Calculated properties

organosilicate glass (SiCOH) in porous form (methyl:Si = 2:3, cell formula Si27C18O45H54), one CH4 molecule, at one cell's lowest site, centred 2.9 Å from the nearest atom of the undisturbed glass, closest contacts H to H 2.53 Å and H to H 2.57 Å, at rest
functional: r2SCAN+rVV10
remark: the glass is a bond-switching model
13th highest guest harmonic frequency in the frozen-host approximation: 100 1/cm
14th highest guest harmonic frequency in the frozen-host approximation: 80 1/cm

OSG network (SiCOH) of composition Si22C22O33H66 with as many CH3 groups as silicon atoms, one CH4 molecule, guest stationary in the most stable position of one cell, its centre 2.64 Å from the nearest atom of the empty glass, nearest guest–host pair H–H at 2.31 Å
functional: r2SCAN+rVV10
remark: the glass is a bond-switching model
13th highest guest harmonic frequency in the frozen-host approximation: 140 1/cm
14th highest guest harmonic frequency in the frozen-host approximation: 120 1/cm
15th highest guest harmonic frequency in the frozen-host approximation: 100 1/cm

amorphous sp²-bonded BN, one HF molecule, at one cell's bottleneck, centred 1.84 Å from the nearest atom of the undisturbed glass, closest contact H to N 1.88 Å, at the transition state
functional: r2SCAN+rVV10
remark: the glass is a bond-switching model; for the intact gas, which may also react with the glass; the gas reacts beyond the saddle
highest harmonic vibrational wavenumber of the guest in the rigid glass: 3260 1/cm
guest harm. vib. freq. (2nd highest, glass fixed): 910 1/cm
3rd highest harmonic frequency from the guest-only partial Hessian: 490 1/cm
4th highest guest harmonic frequency in the frozen-host approximation: 310 1/cm
5th highest guest harmonic frequency in the frozen-host approximation: 140 1/cm

a-C:H (36 at.% H, C96H54), one He atom, at rest in the lowest-energy site of one cell, centered 2.92 Å from the nearest atom of the pristine glass, shortest contact He–H 2.92 Å
functional: r2SCAN+rVV10
remark: the glass is a bond-switching model
highest harmonic vibrational wavenumber of the guest in the rigid glass: 70 1/cm